Simulation summary

CuAgAl2S3Te in #6 / PBEsol+D3 (remark: doubtful: it includes the strain energy of another functional's geometry) / heat of formation -0.59 eV per atom
HfNi5 in #65 / hybrid DFT (HSE06) (remark: doubtful: it includes the strain energy of another functional's geometry) / heat of formation -0.19 eV per atom
TiTa2Mo5 in I4/mmm / DFT (PBEsol) / heat of formation -0.14 eV per atom
NaBaTiBiO6 in #216 / hybrid DFT (HSE06) / heat of formation -2.14 eV per atom
FrCsPtH2 in P4/nmm / DFT (r2SCAN) / heat of formation -0.37 eV per atom
Ag2Cu3CoSn2 in #6 / PET-OMat-S (machine-learned potential) / heat of formation 0.09 eV per atom
Ta5WRu4 in P4/mmm / MS1 (remark: doubtful: it includes the strain energy of another functional's geometry) / heat of formation -0.31 eV per atom
GeAl2S4 in #12 / RPA@r2SCAN / heat of formation -1.02 eV per atom